DFT results

r2SCAN+rVV10 predicts that the (021) surface of imiterite (Ag2HgS2) [P21/c] has a specific surface energy of 0.52 J/m2. DFT-r2SCAN predicts that Ca2Cu2Ge3 [Cmcm] has a D_calc of 5.34 g/cc, an energy relative to competing phases of 32 meV/atom, an atomization energy per atom of 3.85 eV per atom and a total DOS at the Fermi energy of 0.31 per eV per atom. DFT-r2SCAN gives Ba8 Ga16 O41 Sr8 [P1, No. 1] (non-spin-polarized) a D_calc of 5.30 g/cc and an atomization energy per atom of 5.15 eV per atom. r2SCAN+rVV10 predicts that Cd2 Se3 Te1 Zn2 (210) [C2, No. 5] has a specific surface energy of 0.47 J/m2. DFT-r2SCAN predicts that Fe5 Sn1 [C2/m, No. 12] has a ΔEf of 0.04 eV per atom. DFT-HSE06 predicts that Be2 S3 Zn1 [Fdd2, No. 43] has a magnetic moment of 0.00 μ_B/atom. DFT-r2SCAN predicts that Ca3PdCu [R3] has a K0 of 35 GPa. DFT-r2SCAN predicts that the (30-32) surface of LuPdIn [P-62m] has a specific surface energy of 1.23 J/m2.